First-principles data

La$_2$FeSn$_4$ (space group No. 38) by r²SCAN -> net magnetic moment μ 0.00 μB per atom
Ac2Ir3Ga5 (space group Ibam) by r²SCAN -> net magnetic moment μ 0.00 μB per atom
ScMg$_3$ (space group No. 225) by r²SCAN -> net magnetic moment μ 0.00 μB per atom
Sc2NH (space group P3m1) by GGA-PBEsol -> net magnetic moment μ 0.15 μB per atom
CdZn$_4$Te$_4$Se (space group No. 44) by r2SCAN+rVV10 -> net magnetic moment μ 0.00 μB per atom
DyPt2In (space group P63/mmc) by r2SCAN+rVV10 (remark: 4f moments left out) -> net magnetic moment μ 0.00 μB per atom
TlScS2 (space group R-3m) by r²SCAN -> net magnetic moment μ 0.00 μB per atom
Cs$_2$BaNb$_2$O$_7$ (space group No. 12) by r²SCAN -> net magnetic moment μ 0.00 μB per atom
Zr$_2$Ta$_3$Si$_4$ (space group No. 14) by r²SCAN -> net magnetic moment μ 0.00 μB per atom
bcc Y (space group Im-3m) by r2SCAN+rVV10 (remark: the magnetic order is undecided) -> net magnetic moment μ 0.49 μB per atom
Ra$_3$CaO$_4$ (space group No. 12) by r²SCAN -> net magnetic moment μ 0.00 μB per atom
NdBiOS$_2$ (space group No. 129) by r2SCAN+rVV10 (remark: 4f moments left out) -> net magnetic moment μ 0.00 μB per atom
UTi4N4 (space group I4/m) by r²SCAN -> net magnetic moment μ 0.00 μB per atom
La$_2$GeS (space group No. 166) by r2SCAN+rVV10 -> net magnetic moment μ 0.00 μB per atom
Ag2InGaTe4 (space group I-4) by r²SCAN -> net magnetic moment μ 0.00 μB per atom
MgAl2SiN4 (space group Pmn21) by r2SCAN+rVV10 -> net magnetic moment μ 0.00 μB per atom
KHg (space group No. 2) by r²SCAN -> net magnetic moment μ 0.00 μB per atom
Mo5Mn6Si8 (space group Pnma) by r²SCAN (remark: the magnetic order is undecided) -> net magnetic moment μ 0.78 μB per atom
Cu$_2$GeTe$_2$S (space group No. 44) by r²SCAN -> net magnetic moment μ 0.00 μB per atom
Sr$_3$PbNiO$_6$ (space group No. 167) by r²SCAN -> net magnetic moment μ 0.00 μB per atom
ZrFe3Co3Ga6 (space group P-1) by r²SCAN (remark: the magnetic order is undecided) -> net magnetic moment μ 0.00 μB per atom
Na$_7$Sr$_8$Mn$_8$SnH$_{48}$ (space group No. 8) by r²SCAN (remark: the magnetic order is undecided) -> net magnetic moment μ 0.10 μB per atom
Pr7CrNb8O32 (space group C2) by r²SCAN (remark: 4f moments left out; the magnetic order is undecided) -> net magnetic moment μ 0.06 μB per atom
Pb4GeTeS4 (space group R-3m) by r2SCAN+rVV10 -> net magnetic moment μ 0.00 μB per atom